DFT results

PtAlO2 [R-3m] | r²SCAN | plasma frequency 4.87 eV | rms Fermi velocity 8.45 ×10⁵ m/s | resistivity times mean free path 19.7 ×10⁻¹⁶ Ω m² | lowest plasma frequency 0.50 eV | highest plasma frequency 5.95 eV | resistivity times mean free path along best axis 13.2 ×10⁻¹⁶ Ω m²
Zr6CrSi2 [P-62m] | r2SCAN + spin-orbit coupling | magnetic anisotropy constant -0.087 MJ/m³ | magnetic anisotropy energy -0.098 meV per magnetic atom
Dy2Ni2In [Cmmm] | r²SCAN | volume 20 Å³/atom
VO2Te [C2/m] | r2SCAN+U+rVV10 | reflectance (450 nm) 53 % | reflectance (550 nm) 48 % | reflectance (633 nm) 58 % | reflectance (650 nm) 59 %
YRhPtIn [F-43m] | r²SCAN | electrons per atom (filled shells, In 5s) 1.1 | band centre from the Fermi level (filled shells, In 5s) -6.45 eV | electrons per atom (filled shells, In 5p) 2.1 | band centre from the Fermi level (filled shells, In 5p) -3.36 eV
Sc4PtGeO [Cmcm] | r²SCAN | permittivity at 633 nm (ε1) 5.2 | permittivity at 633 nm (ε2) 17
Cu3Au2Zn6 [Imm2] | r²SCAN | mean Bader charge (Cu) -0.04 e | mean Bader charge (Au) -0.70 e | mean Bader charge (Zn) 0.26 e
Rb2SrCaF6 [P21/c] | r²SCAN | electrons per atom (filled shells, Rb 4p) 6.0 | band centre from the valence band top (filled shells, Rb 4p) -6.90 eV | electrons per atom (filled shells, F 2p) 5.8 | band centre from the valence band top (filled shells, F 2p) -0.51 eV